ZnInGaO4 (R3m), Sn on In's site / hybrid DFT (HSE06) / distance from the Sn atom to its nearest neighbour, O (charge +1): 2.09 Å / displacement of the Sn atom from the lattice site (charge +1): 0.00 Å